The (1 0 0) surface plane of Ag$_2$HgGeSe$_4$ (I$\bar{4}$2m) (film thickness 11.8 Å) was studied in vdW-DF-C09, where its electron affinity χ equals 5.01 eV.